First-principles data

Q: What does PBE0 give for Al2In2P2AsSb (space group Pmm2) (remark: doubtful: it includes the strain energy of another functional's geometry)?
A: The mixing energy relative to In$_4$P$_2$AsSb and Al$_4$P$_2$AsSb in the Pmm2 structure is 10.29 meV per atom.